Simulation summary

HSE12s gives Pb2MgI6 (space group C2/m) (uniaxial [010] strain of +3%, laterally clamped) a calculated minimum vertical band gap of 3.360 eV.